Calculated properties

Rb3NaPbO4 in P21/c was studied in HSE06, where its calculated minimum direct band gap equals 3.15 eV, its calculated E_g (with SOC) equals 3.15 eV and its calculated direct band gap with SOC equals 3.15 eV.
Within r2SCAN+rVV10, NpS₄Cl₄ in No. 12 is found to have a mean atomic volume of 27.4 Å^3/atom.
Within r2SCAN, YIrAl₄Si₂ (yttrium iridium aluminum silicide) in No. 123 is found to have an electronic DOS at the Fermi energy of 0.27 per eV per atom.
Zn₄InSe₅ (zinc indium selenide) in No. 160 was studied in r2SCAN+rVV10, where its net spin moment equals 0.00 Bohr magnetons per atom.
Within r2SCAN, the Sc-Nb-Ru-Rh compound ScNbRuRh in No. 216 is found to have an unscreened Drude plasma frequency ħω_p of 4.05 eV, a lowest-energy plasmon of 11.13 eV, an opaque-surface solar absorptance α_sol of 42 %, a daylight transmittance of a 10 nm film of 23 % and a mean imaginary dielectric constant ε₂ due to interband transitions at wavelengths of 800 to 2500 nm of 39.
PdRh₂Te₆ (palladium rhodium telluride) in No. 12 was studied in r2SCAN+rVV10, where its Im ε_inter at ħω = 0.5 eV equals 38, its Im ε_inter at ħω = 0.75 eV equals 28, its Im ε_inter at ħω = 1 eV equals 24, its Im ε_inter at ħω = 1.25 eV equals 23, its Im ε_inter at ħω = 1.5 eV equals 27 and its Im ε_inter at ħω = 2 eV equals 25.
NaGaO₂ (sodium gallium oxide) in No. 166 was studied in HSE06, where its calculated minimum direct band gap equals 5.24 eV and its calculated E_g (with SOC) equals 5.03 eV.
inverse perovskite BaLiF₃ was studied in r2SCAN, where its avg. Bader vol. (Li) equals 2.7 Å3, its avg. Bader vol. (Ba) equals 21.6 Å3 and its avg. Bader vol. (F) equals 12.9 Å3.
YIn₃Br₆ (yttrium indium bromide) in No. 14 was studied in r2SCAN+rVV10 shifted to the HSE06 gap, where its direct optical absorption onset E_onset at 1 μm⁻¹ equals 3.56 eV, its calculated absorption onset energy minus bandgap equals 0.17 eV, its direct optical absorption onset E_onset at 10 μm⁻¹ equals 3.65 eV, its absorption coefficient at 589 nm from direct transitions equals 0.00 per μm and its limiting efficiency of a 0.5-micrometre-thick solar cell based on the direct absorption spectrum equals 1.0 %.
Within r2SCAN+rVV10, BaSrIrSi (barium strontium iridium silicide) in No. 160 is found to have an unscreened Drude plasma frequency ħω_p of 3.37 eV, a minimum Drude plasma frequency over polarization directions of 1.37 eV, a lowest-energy plasmon of 10.88 eV, a Q_LSP (−ε′/ε″) at 633 nm of 0.05, an opaque-surface solar absorptance α_sol of 48 % and a daylight transmittance of a 10 nm film of 42 %.
Within r2SCAN, Li₂CaSi (lithium calcium silicide) in No. 59 is found to have a spectral position of the reflectivity minimum of 420 nm and a dip reflectivity R_dip of 45 %.
Tl2CaMnBr6 in R-3 was studied in r2SCAN+U+rVV10, where its electric field gradient V_zz at Tl equals 6.85 ×10²¹ V/m², its asymmetry parameter of the electric field gradient at Tl equals 0.00, its electric field gradient V_zz at Ca equals 0.77 ×10²¹ V/m², its asymmetry parameter of the electric field gradient at Ca equals 0.00, its absolute value of eQV_zz/h at the calcium nucleus equals 0.758 MHz and its max. NQR freq. (Ca) equals 0.162 MHz.
Within r2SCAN, the Pd-Pt-Zn compound PdPt₆Zn in No. 123 is found to have a CIELAB lightness L* of 88, a color coordinate a* of 1, a yellowness (b*) of 6 and a CIE 1976 a,b chroma of 6.
NaMgVCl₆ (sodium magnesium vanadium chloride) in No. 163 was studied in r2SCAN+U, where its mean atomic volume equals 23.3 Å^3/atom.
Within r2SCAN shifted to the HSE06 gap, calcium ferrite-type Sc₂SrO₄ is found to have a direct optical absorption onset E_onset at 1 μm⁻¹ of 5.75 eV, a calculated absorption onset energy minus bandgap of 0.60 eV, a direct optical absorption onset E_onset at 10 μm⁻¹ of 6.35 eV, an absorption coefficient at 589 nm from direct transitions of 0.00 per μm and a limiting efficiency of a 0.5-micrometre-thick solar cell based on the direct absorption spectrum of 0.0 %.
the La-Zn-Al compound La₅Zn₄Al in No. 123 was studied in r2SCAN, where its d_NN(La–Zn) equals 3.24 angstrom and its d_NN(La–Al) equals 3.30 angstrom.
chalcopyrite AlGaAs₂ was studied in r2SCAN, where its electron DOS effective mass equals 1.1 m_0, its effective density of states in the conduction band at 300 K equals 2.7e+19 cm⁻³, its CB1–CB2 separation equals 0.00 eV, its hole effective mass equals 0.45 m_0, its m*_DOS,h equals 1.5 m_0 and its effective density of states in the valence band at 300 K equals 4.4e+19 cm⁻³.
RbTlCdBr4 in P21/m was studied in r2SCAN+rVV10, where its electron DOS effective mass equals 1.8 m_0, its effective density of states in the conduction band at 300 K equals 5.8e+19 cm⁻³, its CB1–CB2 separation equals 0.38 eV, its hole effective mass equals 2.4 m_0, its m*_DOS,h equals 3.4 m_0 and its effective density of states in the valence band at 300 K equals 1.6e+20 cm⁻³.
LiMgInO₃ (lithium magnesium indium oxide) in No. 44 was studied in r2SCAN, where its In 5s orbital occupancy per atom equals 0.5, its band center ε_5s − E_VBM of occupied In states equals -4.76 eV, its In 5p orbital occupancy per atom equals 0.8, its band center ε_5p − E_VBM of occupied In states equals -3.01 eV, its O 2p orbital occupancy per atom equals 5.2 and its band center ε_2p − E_VBM of occupied O states equals -1.74 eV.
Within r2SCAN, Na₄CeSc₃Se₈ (sodium cerium scandium selenide) in No. 166 is found to have an average Na Bader charge of 0.86 e, an average Ce Bader charge of 1.78 e, an average Sc Bader charge of 1.83 e and an average Se Bader charge of -1.34 e.
Ac₄N₂Te₂S in No. 12 was studied in r2SCAN+rVV10, where its energy separation between the two highest valence bands equals 0.39 eV.
the Co-Pt compound Co₃Pt₁₃ in No. 38 was studied in r2SCAN, where its electronic DOS at the Fermi energy equals 0.97 per eV per atom.
Cu₂MnGaS₄ (copper manganese gallium sulfide) in No. 121 was studied in r2SCAN + spin-orbit coupling, where its magnetocrystalline anisotropy constant equals -0.087 MJ/m³, its anisotropy energy E_ani equals -0.081 meV per magnetic atom and its spin magnetization μ₀M equals 0.31 T.
Mo2CoPt8 in C2/m was studied in r2SCAN, where its d_NN(Mo–Pt) equals 2.71 angstrom, its NN Pt–Pt separation equals 2.71 angstrom and its d_NN(Co–Pt) equals 2.74 angstrom.
the Sr-La-Bi compound SrLaBi in No. 139 was studied in r2SCAN+rVV10, where its elastic constant C11 equals 58.9 GPa, its elastic constant C12 equals 18.5 GPa, its elastic constant C13 equals 22.5 GPa, its elastic constant C33 equals 81.0 GPa, its elastic constant C44 equals 25.0 GPa and its elastic constant C66 equals 28.4 GPa.
Within r2SCAN + spin-orbit coupling, RbLiPbO3 in P21/m is found to have a spin-splitting energy ΔE (VB) of 0.00 meV, a VB spin-splitting coefficient α of 0.00 eV Å, a conduction-band spin splitting of 0.00 meV and a linear spin-splitting coefficient of the conduction band of 0.00 eV Å.
Ni4Au2Si7 in C2/m was studied in r2SCAN, where its N(E_F) with SOC equals 0.14 per eV per atom.
Within r2SCAN+rVV10, Rb₃YNp₂S₆ (rubidium yttrium neptunium sulfide) in No. 12 is found to have an electric field gradient V_zz at Y of 2.06 ×10²¹ V/m² and an asymmetry parameter of the electric field gradient at Y of 0.02.
Within r2SCAN+rVV10 shifted to the HSE06 gap, KHg2InSe4 in I222 is found to have a n(0) of 2.51, a high-frequency dielectric constant of 6.32, a RI at 589 nm of 2.77, a Δn(λ → ∞) of 0.516, an optical birefringence at 589 nm of 0.661 and a direct optical absorption onset E_onset at 1 μm⁻¹ of 2.39 eV.
Within r2SCAN+U, YMo₂F₁₁ (yttrium molybdenum fluoride) in No. 72 is found to have an electron DOS effective mass of 3.5 m_0, an effective density of states in the conduction band at 300 K of 1.6e+20 cm⁻³, an energy offset of the next same-spin conduction band of 0.25 eV, a hole effective mass of 11 m_0, a m*_DOS,h of 16 m_0 and an effective density of states in the valence band at 300 K of 1.7e+21 cm⁻³.
BaCuGaF₆ (barium copper gallium fluoride) in No. 5 was studied in r2SCAN, where its energy above the convex hull equals 127 meV atom⁻¹, its cohesion energy equals 4.48 eV/atom and its crystal density equals 4.53 g cm⁻³.
SrIr₂As₂ (strontium iridium arsenide) in No. 139 was studied in r2SCAN, where its elastic constant C11 equals 206 GPa, its elastic constant C12 equals 93.7 GPa, its elastic constant C13 equals 60.5 GPa, its elastic constant C33 equals 108 GPa, its elastic constant C44 equals 8.5 GPa and its elastic constant C66 equals 95.0 GPa.